Calculated properties

compound, space group, case, functional, remark, result
CrMnSb2O8, Cmmm, "(010) surface, 9.9 Å film", DFT-r2SCAN, not the ground state, ionization potential 6.39 eV
cubic CdBa (110), "Pm3̄m, #221", 8.8 Å slab, DFT-r2SCAN, -, mean distance to the nearest neighbour 3.579 Å; distance between the film's outermost nuclei 6.012 Å; shortest distance between two atoms 3.490 Å
monoclinic Ta₂Ba₂O₇, "C2/m, #12", "neutral point defect V_Ta, periodic cell with 33 atoms", vdW-DF, -, net spin moment of the cell 1 μB; largest spin moment on one atom 0.404 μB
TaNbV10, C2/m, -, DFT-r2SCAN, -, density of states within about 0.4 eV of the Fermi level 1.542 states/eV per atom; highest zone-centre vibration of the computed cell 263.8 cm⁻¹; energy of mixing from NbV5 and TaV5 in the Cmmm structure 1.185 meV/atom
tetragonal Zn₂Cu₄Y (100), "I4/mmm, #139", 15.9 Å slab, r2SCAN+SOC, -, work function 4.17 eV
triclinic CuAg₈, "P1̄, #2", -, r2SCAN+SOC, -, density of states within about 0.2 eV of the Fermi level 0.245 states/eV per atom
B2 GaCo, -, "point defect In_Ga, 1/16 substitution", DFT-r2SCAN, -, substitution energy 1.31 eV
tetragonal InAgS₂, -, "point defect Y_Ag, 1/8 substitution", DFT-HSE06, doubtful: it includes the strain energy of another functional's geometry, substitution energy -1.15 eV
tetragonal ZnRh₂Ge, "P4/mmm, #123", "point defect Co_Rh, 1/16 substitution", DFT-HSE06, -, substitution energy 1.88 eV
orthorhombic Ni₃Fe₂Mn, "Amm2, #38", -, DFT-PBEsol, -, lowest optical phonon at the zone centre (negative if imaginary) 166.3 cm⁻¹
AlB2-type VB2, P6/mmm, "La substituting for V, 1 in 8", DFT-HSE06, -, substitution energy 6.59 eV
monoclinic ZnHgS₂ (010), "Cm, #8", 9.8 Å slab, GAM, -, electron affinity 4.32 eV
tetragonal Sc₅GeS₄ (100), "I4/m, #87", 8.2 Å slab, DFT-HSE06, -, calculated band gap 0.00 eV
rhombohedral Cu₄Pd₃, "R3̄, #148", -, DFT-PBEsol, "doubtful: the average over energy may be far from the value at the Fermi level itself, and can even change the other way", density of states within about 0.4 eV of the Fermi level 0.640 states/eV per atom
monoclinic SnAg₄Au, "Pm, #6", -, DFT-HSE06, -, calculated band gap 0.00 eV
orthorhombic Al₂PtBa (001), "Cmcm, #63", 7.3 Å slab, rMS-RPBEl, doubtful: it includes the strain energy of another functional's geometry, surface energy 0.95 J/m²